Relaxed structures from a DFT study of these cases:
- a C dangling bond (backed by three Si) with added NH2 near the interface of Al2O3 on 4H-SiC(0001)
- a C dangling bond (backed by three Si) near the interface of Al2O3 on 4H-SiC(0001)

They can include metastable forms and reference structures, such as a clean host or a free molecule. Learned potentials proposed many of the starting structures, and made any amorphous part.

A periodic cell (Al50C75H5NO81Si75, charge +1, net moment 1 μB), relaxed in r2SCAN:
287
Lattice="11.0974 0 0 -0.4268 11.0892 0 0.2194 0.2714 24.2736" pbc="T T T"
C 8.204 0.831 0.106
C 0.068 0.1 0.247
C 10.343 3.166 0.163
C 7.339 3.796 0.15
C 4.32 4.516 0.176
C 6.51 6.712 0.194
C 0.477 8.298 0.202
C 5.617 9.695 0.231
C 5.207 1.586 0.329
C 1.333 5.314 0.336
C 3.49 7.636 0.335
C 8.684 8.933 0.265
C 2.625 10.585 0.349
C 2.247 2.426 0.36
C 9.535 6.024 0.469
Si 6.52 0.321 0.818
Si 0.482 1.894 0.79
Si 8.637 2.567 0.751
Si 5.644 3.334 0.843
Si 4.778 6.26 0.781
Si 6.907 8.456 0.813
Si 7.762 5.491 0.873
Si 1.755 7.101 0.857
Si 0.92 9.972 0.922
Si 9.02 10.722 0.854
Si 3.53 1.165 1.019
Si 2.686 4.128 1.005
Si 9.96 7.779 1.026
Si 3.964 9.311 0.97
Si 10.773 4.753 1.091
C 6.5 0.358 2.737
C 0.517 1.841 2.721
C 8.631 2.575 2.697
C 5.64 3.332 2.747
C 4.767 6.287 2.713
C 6.929 8.482 2.728
C 2.651 4.085 2.846
C 7.773 5.524 2.763
C 1.789 7.03 2.767
C 3.924 9.282 2.829
C 0.945 9.982 2.796
C 9.043 10.705 2.751
C 3.506 1.132 2.852
C 10.769 4.783 2.902
C 9.92 7.761 2.862
Si 1.786 0.618 3.42
Si 9.898 1.349 3.371
Si 6.929 2.084 3.365
Si 3.953 2.854 3.448
Si 9.032 4.28 3.423
Si 6.056 5.054 3.388
Si 3.08 5.817 3.424
Si 8.191 7.254 3.411
Si 5.213 8.007 3.384
Si 2.223 8.752 3.434
Si 10.329 9.497 3.436
Si 7.34 10.211 3.386
Si 4.38 10.981 3.444
Si 0.951 3.542 3.457
Si 0.105 6.529 3.469
C 1.786 0.607 5.306
C 9.899 1.348 5.277
C 6.913 2.083 5.272
C 3.935 2.834 5.323
C 0.945 3.546 5.33
C 9.036 4.292 5.307
C 6.052 5.049 5.284
C 3.072 5.793 5.312
C 0.092 6.518 5.338
C 8.188 7.255 5.299
C 5.204 7.997 5.285
C 2.216 8.736 5.319
C 10.327 9.487 5.314
C 7.337 10.21 5.283
C 4.357 10.964 5.32
Si 6.491 0.357 5.923
Si 3.496 1.101 5.937
Si 0.505 1.826 5.94
Si 8.61 2.57 5.923
Si 5.645 3.322 5.925
Si 2.649 4.061 5.946
Si 10.75 4.785 5.942
Si 7.759 5.533 5.928
Si 4.779 6.279 5.934
Si 9.895 7.755 5.934
Si 6.907 8.488 5.926
Si 3.927 9.231 5.939
Si 0.935 9.969 5.942
Si 9.039 10.714 5.922
Si 1.794 7.013 5.959
C 6.478 0.346 7.802
C 3.491 1.09 7.814
C 0.508 1.817 7.818
C 8.602 2.563 7.808
C 5.64 3.316 7.809
C 2.644 4.048 7.825
C 10.747 4.777 7.82
C 7.763 5.53 7.806
C 4.775 6.269 7.818
C 1.789 6.995 7.837
C 9.893 7.749 7.805
C 6.9 8.482 7.808
C 3.92 9.223 7.828
C 0.937 9.951 7.82
C 9.037 10.705 7.805
Si 8.171 0.835 8.442
Si 5.203 1.585 8.43
Si 10.311 3.043 8.436
Si 9.467 6.027 8.447
Si 8.604 8.976 8.442
Si -0.347 11.176 8.448
Si 2.216 2.32 8.451
Si 7.34 3.819 8.459
Si 4.354 4.542 8.45
Si 1.355 5.268 8.466
Si 6.484 6.755 8.459
Si 3.494 7.498 8.471
Si 0.499 8.224 8.457
Si 5.629 9.714 8.466
Si 2.635 10.457 8.465
C 8.149 0.82 10.333
C 5.196 1.589 10.298
C 10.296 3.018 10.309
C 4.349 4.528 10.343
C 9.477 6.03 10.316
C 6.484 6.743 10.336
C 0.498 8.2 10.343
C 8.596 8.972 10.314
C 10.751 11.153 10.332
C 2.219 2.317 10.354
C 7.344 3.827 10.371
C 1.347 5.241 10.365
C 3.48 7.489 10.367
C 5.62 9.707 10.366
C 2.627 10.458 10.366
Si 0.499 1.799 10.914
Si 8.586 2.535 10.898
Si 5.641 3.302 10.93
Si 2.643 4.038 10.948
Si 10.708 4.751 10.948
Si 9.02 10.685 10.913
Si 6.437 0.346 10.983
Si 3.504 1.097 10.957
Si 7.799 5.571 11.027
Si 4.786 6.26 10.962
Si 1.768 6.959 10.965
Si 9.874 7.749 10.959
Si 6.896 8.46 11
Si 3.916 9.215 10.972
Si 0.926 9.909 10.975
H 0.529 1.763 12.389
O 10.578 4.635 12.526
H 4.764 6.228 12.451
O 9.072 10.734 12.548
O 6.231 0.458 12.626
O 3.636 1.182 12.634
O 8.47 2.454 12.56
O 5.621 3.206 12.6
O 2.781 4.024 12.626
O 1.803 6.897 12.619
O 9.74 7.899 12.611
O 6.923 8.317 12.595
O 3.859 9.337 12.605
O 0.884 9.681 12.616
O 7.981 5.722 12.652
Al 4.039 2.9 13.545
Al 8.099 7.404 13.543
Al 4.277 10.881 13.488
Al 9.362 4.023 13.647
Al 6.897 2.283 13.714
Al 1.92 8.427 13.717
Al 10.128 9.412 13.693
Al 9.564 1.006 13.791
Al 2.527 5.354 13.963
O 10.334 2.568 14.177
O 10.458 11.071 14.443
O 7.954 0.991 14.62
O 5.098 1.88 14.629
O 7.718 3.71 14.568
O 8.669 8.89 14.624
O 2.664 10.065 14.593
O 3.921 4.336 14.729
O 2.814 7.015 14.727
O 0.393 8.687 14.775
Al 1.064 10.976 14.914
O 2.014 1.585 14.964
O 1.244 4.47 14.974
O 9.74 5.195 14.988
Al 0.703 2.721 15.121
O 5.117 10.449 15.143
O 7.602 6.777 15.206
Al 7.946 5.089 15.665
Al 6.656 11.16 15.796
Al 0.085 5.415 15.965
Al 3.759 9.562 16.032
Al 8.073 8.35 16.193
Al 4.674 1.308 16.25
Al 4.407 4.312 16.417
Al 2.789 7.101 16.486
O 0.917 6.807 16.615
Al 0.311 8.516 16.601
O 10.943 2.288 16.696
O 0.514 10.546 16.651
O 6.185 4.323 16.767
O 4.47 7.981 16.755
O 2.225 8.8 16.803
O 6.343 1.336 16.905
O 7.366 9.993 16.899
O 3.419 11.035 17.04
O 3.963 2.696 17.141
O 3.234 5.464 17.216
O 9.613 8.231 17.209
O 8.905 5.021 17.251
Al 0.202 0.816 17.592
O 0.328 4.62 17.61
O 7.202 7.434 17.624
Al 6.815 2.898 17.686
Al 10.016 3.506 17.771
Al 1.883 10.275 17.891
O 8.489 2.591 18.116
Al 5.563 7.777 18.117
Al 8.617 6.504 18.177
Al 1.869 5.099 18.357
O 1.799 0.91 18.459
Al 3.172 2.028 18.588
O 9.584 11.192 18.576
O 0.489 8.982 18.682
Al 7.123 10.263 18.691
O 5.531 9.439 18.869
Al 9.843 8.922 19.065
O 2.307 3.495 19.203
O 10.565 2.657 19.327
O 6.048 3.364 19.327
O 2.77 9.642 19.262
Al 9.13 1.44 19.448
O 5.173 6.487 19.416
O 4.493 1.108 19.506
O 7.808 5.518 19.494
O 9.761 7.028 19.464
O 7.33 0.754 19.574
O 1.837 6.388 19.555
O 8.129 9.17 19.617
Al 4.257 10.403 19.621
Al 6.205 5.055 19.833
Al 1.559 8.314 20.012
Al 0.919 2.991 20.216
Al 5.887 1.947 20.43
Al 8.99 6.011 20.68
Al 4.317 6.952 20.939
O 3.007 8.026 21.049
O 10.111 9.602 20.961
O 9.655 1.046 21.208
O 1.484 1.552 21.151
O 0.609 4.439 21.164
Al 1.666 5.97 21.374
Al 8.432 9.091 21.43
O 4.455 10.293 21.395
Al -0.206 11.278 21.394
O 0.574 7.441 21.502
O 1.307 9.871 21.454
O 4.464 2.584 21.593
O 3.508 5.467 21.551
O 9.091 4.512 21.718
O 6.339 5.061 21.713
O 8.178 7.248 21.658
O 7.171 2.222 21.78
O 5.634 7.821 21.789
O 7.193 10.258 22.003
Al 3.025 1.552 22.122
Al 2.925 9.54 22.093
Al 8.273 0.842 22.357
Al 7.569 3.855 22.435
Al 6.737 6.705 22.536
Al 0.048 8.935 22.502
Al 4.042 4.123 22.598
Al 5.606 9.526 22.554
Al 10.727 4.472 22.692
H 9.41 6.786 22.793
O 9.286 8.988 23.13
O -0.181 11.087 23.123
O 2.826 11.142 23.128
O 2.693 2.923 23.189
O 1.379 5.337 23.196
H 10.972 6.792 23.19
N 10.117 6.258 23.303
O 3.761 8.529 23.288
H 5.387 1.826 23.51

A periodic cell (Al50C75H5NO81Si75), relaxed in HSE06:
287
Lattice="11.0974 0 0 -0.4268 11.0892 0 0.2194 0.2714 24.2736" pbc="T T T"
C 8.202 0.842 0.114
C 10.346 3.178 0.174
C 7.337 3.805 0.159
C 4.319 4.518 0.183
C 6.506 6.721 0.206
C 0.476 8.307 0.205
C 5.618 9.702 0.244
C 0.069 0.112 0.255
C 5.205 1.593 0.34
C 1.339 5.325 0.343
C 3.492 7.641 0.342
C 8.686 8.946 0.269
C 2.626 10.587 0.346
C 2.249 2.427 0.369
C 9.53 6.032 0.478
Si 6.516 0.332 0.825
Si 0.481 1.907 0.796
Si 8.639 2.583 0.756
Si 5.639 3.344 0.849
Si 4.77 6.269 0.785
Si 6.909 8.469 0.82
Si 7.761 5.504 0.879
Si 1.748 7.105 0.854
Si 0.915 9.985 0.924
Si 9.018 10.732 0.856
Si 3.522 1.172 1.024
Si 2.668 4.141 1.003
Si 9.952 7.789 1.026
Si 3.957 9.318 0.975
Si 10.773 4.777 1.092
C 6.503 0.371 2.742
C 0.52 1.855 2.725
C 8.634 2.589 2.7
C 4.769 6.298 2.716
C 6.933 8.495 2.733
C 5.643 3.345 2.752
C 2.656 4.096 2.85
C 7.775 5.537 2.768
C 1.793 7.045 2.767
C 3.927 9.296 2.835
C 0.949 9.995 2.8
C 9.047 10.72 2.753
C 3.51 1.143 2.858
C 10.775 4.797 2.907
C 9.924 7.774 2.865
Si 1.788 0.631 3.418
Si 9.902 1.364 3.369
Si 6.931 2.1 3.362
Si 3.952 2.869 3.445
Si 9.038 4.296 3.419
Si 6.057 5.069 3.386
Si 3.08 5.83 3.419
Si 8.195 7.268 3.409
Si 5.214 8.021 3.38
Si 2.225 8.764 3.432
Si 10.333 9.511 3.432
Si 7.344 10.226 3.384
Si 4.381 10.995 3.443
Si 0.955 3.557 3.455
Si 0.11 6.544 3.466
C 1.793 0.623 5.305
C 9.906 1.366 5.275
C 6.92 2.102 5.268
C 3.941 2.851 5.324
C 0.952 3.563 5.33
C 9.044 4.311 5.305
C 6.058 5.068 5.284
C 3.078 5.811 5.31
C 0.101 6.537 5.338
C 8.195 7.272 5.297
C 5.21 8.015 5.283
C 2.222 8.753 5.319
C 10.334 9.505 5.311
C 7.344 10.228 5.28
C 4.363 10.982 5.32
Si 6.499 0.378 5.911
Si 3.503 1.119 5.929
Si 0.514 1.843 5.933
Si 8.618 2.589 5.913
Si 5.652 3.341 5.917
Si 2.657 4.08 5.939
Si 10.76 4.804 5.934
Si 7.766 5.55 5.919
Si 4.784 6.298 5.928
Si 9.903 7.772 5.925
Si 6.914 8.506 5.915
Si 3.934 9.25 5.932
Si 0.944 9.986 5.935
Si 9.048 10.731 5.913
Si 1.803 7.032 5.957
C 6.49 0.373 7.79
C 3.498 1.112 7.809
C 0.517 1.838 7.813
C 8.613 2.588 7.799
C 5.648 3.341 7.802
C 2.652 4.073 7.822
C 10.758 4.802 7.814
C 7.772 5.552 7.798
C 4.781 6.294 7.815
C 1.8 7.021 7.839
C 9.901 7.77 7.798
C 6.909 8.506 7.796
C 3.93 9.249 7.824
C 0.945 9.973 7.814
C 9.048 10.727 7.796
Si 0.091 0.107 8.438
Si 8.186 0.859 8.421
Si 5.213 1.61 8.412
Si 2.226 2.345 8.439
Si 10.324 3.067 8.418
Si 7.349 3.841 8.445
Si 4.364 4.566 8.441
Si 9.477 6.048 8.435
Si 6.493 6.779 8.442
Si 0.506 8.248 8.448
Si 8.614 8.997 8.426
Si 5.643 9.741 8.447
Si 1.366 5.293 8.461
Si 3.506 7.528 8.47
Si 2.641 10.478 8.458
C 8.172 0.851 10.31
C 5.208 1.617 10.281
C 2.229 2.348 10.341
C 10.313 3.046 10.289
C 4.361 4.558 10.338
C 9.486 6.051 10.307
C 6.493 6.771 10.315
C 0.501 8.228 10.332
C 8.606 8.996 10.299
C 5.646 9.748 10.341
C 10.764 11.175 10.326
C 7.355 3.851 10.36
C 1.359 5.274 10.366
C 3.497 7.536 10.374
C 2.628 10.484 10.363
Si 6.466 0.389 10.943
Si 3.512 1.124 10.928
Si 0.51 1.825 10.892
Si 8.606 2.565 10.87
Si 5.653 3.329 10.914
Si 2.655 4.068 10.937
Si 10.716 4.775 10.935
Si 4.798 6.296 10.947
Si 9.877 7.772 10.941
Si 9.034 10.708 10.892
Si 7.803 5.6 11.006
Si 1.779 7.003 10.955
Si 6.904 8.488 10.974
Si 3.946 9.278 10.971
Si 0.928 9.927 10.982
H 0.537 1.793 12.367
H 4.789 6.255 12.435
O 8.503 2.473 12.536
O 10.574 4.626 12.511
O 9.08 10.741 12.531
O 6.312 0.56 12.597
O 3.655 1.224 12.601
O 5.644 3.22 12.592
O 2.805 4.039 12.622
O 7.958 5.755 12.627
O 1.79 6.953 12.599
O 9.723 7.907 12.594
O 6.919 8.341 12.569
O 3.979 9.489 12.582
O 0.853 9.678 12.626
Al 4.071 2.893 13.509
Al 8.076 7.407 13.514
Al 4.373 11.001 13.465
Al 6.945 2.261 13.647
Al 9.395 3.965 13.632
Al 10.095 9.391 13.683
Al 9.571 0.965 13.796
Al 1.823 8.376 13.756
Al 2.537 5.271 14.012
O 10.353 2.517 14.17
O 7.737 3.69 14.544
O 10.433 11.021 14.466
O 7.958 0.977 14.614
O 5.054 1.784 14.582
O 8.625 8.888 14.61
O 2.598 9.942 14.601
O 3.929 4.271 14.746
O 2.762 6.931 14.738
O 0.322 8.628 14.791
Al 1.04 10.899 14.926
O 1.988 1.498 14.992
O 1.251 4.394 15.001
O 9.773 5.127 14.983
Al 0.702 2.648 15.145
O 5.1 10.444 15.138
O 7.638 6.752 15.19
Al 8.008 5.07 15.628
Al 6.648 11.15 15.792
Al 0.093 5.352 15.985
Al 3.729 9.517 15.998
Al 4.653 1.252 16.235
Al 8.068 8.331 16.185
Al 4.391 4.257 16.442
Al 2.766 7.053 16.497
O 0.894 6.76 16.628
Al 0.288 8.47 16.623
O 10.927 2.245 16.709
O 4.45 7.946 16.74
O 0.49 10.486 16.667
O 6.152 4.268 16.782
O 2.201 8.742 16.82
O 6.325 1.32 16.888
O 7.354 9.979 16.892
O 3.398 10.979 17.021
O 3.937 2.636 17.134
O 8.911 5.009 17.24
O 3.216 5.417 17.225
O 9.593 8.196 17.214
Al 0.192 0.77 17.601
O 0.326 4.573 17.628
O 7.184 7.418 17.606
Al 6.797 2.868 17.699
Al 10.009 3.469 17.786
Al 1.874 10.224 17.895
O 8.476 2.577 18.126
Al 5.546 7.76 18.108
Al 8.602 6.491 18.17
Al 1.861 5.061 18.384
O 1.791 0.861 18.455
Al 3.156 1.981 18.593
O 9.563 11.171 18.575
O 0.473 8.943 18.699
Al 7.117 10.242 18.689
O 5.519 9.42 18.857
Al 9.832 8.889 19.093
O 2.294 3.449 19.207
O 10.556 2.627 19.338
O 6.035 3.35 19.34
O 2.761 9.606 19.271
O 5.164 6.476 19.418
O 4.487 1.079 19.506
Al 9.117 1.411 19.457
O 7.794 5.507 19.485
O 9.736 7.01 19.465
O 7.321 0.735 19.563
O 1.835 6.355 19.57
O 8.119 9.157 19.627
Al 4.247 10.373 19.631
Al 6.197 5.044 19.845
Al 1.541 8.292 20.044
Al 0.907 2.966 20.234
Al 5.867 1.939 20.447
Al 8.962 6.005 20.688
Al 4.311 6.933 20.95
O 10.105 9.589 20.966
O 2.988 7.993 21.078
O 9.639 1.02 21.213
O 1.479 1.527 21.158
O 0.609 4.416 21.173
Al 1.665 5.954 21.399
O 4.443 10.263 21.398
Al -0.219 11.261 21.419
O 3.515 5.44 21.547
O 0.557 7.427 21.497
Al 8.423 9.091 21.451
O 1.298 9.85 21.469
O 4.45 2.561 21.599
O 9.091 4.517 21.721
O 6.351 5.058 21.712
O 8.17 7.248 21.667
O 7.168 2.218 21.777
O 5.625 7.801 21.796
O 7.175 10.25 22.01
Al 3.014 1.537 22.144
Al 2.916 9.523 22.113
Al 8.26 0.833 22.373
Al 7.574 3.852 22.446
Al 0.04 8.916 22.52
Al 4.024 4.109 22.619
Al 6.734 6.698 22.552
Al 5.586 9.506 22.579
Al 10.739 4.483 22.71
H 9.418 6.784 22.801
O 9.28 9.001 23.139
O -0.177 11.099 23.14
O 2.827 11.13 23.138
O 2.695 2.906 23.204
O 1.387 5.34 23.192
H 10.979 6.778 23.21
N 10.115 6.259 23.318
O 3.78 8.543 23.305
H 5.386 1.837 23.521
